DFT results

WSTe, freestanding sheet / r2SCAN meta-GGA (remark: doubtful) / ionization potential: 5.84 eV
wurtzite CuI(10-10) surface (P6_3mc, No. 186), 7.4 Å film / GGA-PBE / ionization potential: 4.69 eV; vs lab value: CuI (F-43m): ionisation energy 5.2 eV
GeTe(100) surface (Pnma, No. 62), 12.0 Å film / GGA-PBE / ionization potential: 4.28 eV
delafossite CuRhO2 (R-3m), (11-20) surface, 9.2 Å film / PW91 / ionization potential: 4.44 eV
roquesite (InCuS2), (110) surface plane, 3.9 Å film / HSE06 hybrid DFT / ionization potential: 6.03 eV; vs lab value: InCuS2 (I-42d): ionisation energy 5.05 eV
AlGaNP(11-20) surface (P3m1, No. 156), 3.5 Å film / GGA-PBEsol / ionization potential: 5.61 eV
Hf2Sn2S3Se5 (Cm), sheet, 2 layers / rev-vdW-DF2 (remark: doubtful) / ionization potential: 6.15 eV
zinc-blende AlAs(110) surface, 8.1 Å film / r2SCAN meta-GGA / ionization potential: 5.66 eV; vs lab value: AlAs (F-43m): ionisation energy 6 eV
GeAsSe, neutral Se vacancy in a sheet, 24-atom cell / GGA-PBEsol (remark: doubtful) / ionization potential: 5.63 eV
cubic InN(110) surface, 10.6 Å film / r2SCAN meta-GGA / ionization potential: 5.33 eV
WZnO4, thin film exposing the (001) face, about 7 Å thick, with Se for the outermost O / HSE06 hybrid DFT / ionization potential: 5.17 eV
K2AgTaS4 (Fddd), (010) surface, 16.9 Å film / DFT-LDA / ionization potential: 5.15 eV